DFT results

When a Ga atom (neighbours O at 1.77, 1.82, 1.85 and 1.88 Å; nearest metal In at 3.03 Å) in a-InGaZnO4 at a low density of 4.75 g/cm³ (defect-free quenched configuration #7) is calculated with LAK ΔSCF on r2SCAN geometries (remark: not checked against measurements; a learned potential made the glass), the ΔBE(Ga 2p) relative to the Ga mean in the defect-free film is -0.67 eV.